First-principles data

Crystal, Symmetry, Case, Functional, Remark, Result
Bi5SbSe2Te7, Cm, -, HISS, -, electron effective mass m* 0.12 mₑ
Mn2InTaO6, R3, "S substituting for O (site 1 of 2), 1 in 24", HISS, -, computed largest energy gap near the Fermi level 3.762 eV; computed occupied-unoccupied gap 3.762 eV; total spin magnetic moment of the cell 0.000 μB; largest atomic spin magnetic moment 4.411 μB
K2 O4 Pt1 Rb1 (100), "I-4m2, #119", 6.3 Å thin film, DFT-HSE06, doubtful: it includes the strain energy of another functional's geometry, specific surface energy 0.41 J m-2
Au1 Co2 Hf2, "P4/mbm, #127", -, PET-OMat-S (machine-learned potential), without LO-TO splitting, highest phonon wavenumber at q = 0 (without LO–TO splitting) 232 cm^-1
Cu3 P2 Y1, "P-1, #2", "neutral vacant Y site, 24-atom cell, μi = μi(pure element)", DFT-HSE06, doubtful: it includes the strain energy of another functional's geometry, defect formation enthalpy ΔHf 3.09 eV
Ba3 Li1 Nb2 O9, "P-3m1, #164", "neutral Li-on-Nb antisite defect, cell size N_atoms = 30", r2SCAN+D3(BJ)-ATM, -, density of states within about 0.4 eV of the Fermi energy 0.878 states/eV per atom
Ge2 Si1 Sn1, "Amm2, #38", "neutral vacant Sn site (next to 4 Ge), cell size N_atoms = 32", DFT-r2SCAN, "doubtful: the cell, or its vacuum, may be too small for this result", average displacement of first-nearest-neighbor atoms away from the defect site 0.179 angstrom; maximum displacement of a host atom from its unrelaxed position 0.772 angstrom
Co1 Cu1 Sc1 Sn1, "F-43m, #216", "substitutional Au on the Cu site, substitution level 1/8", PET-OMat-S (machine-learned potential), -, substitution energy -0.02 eV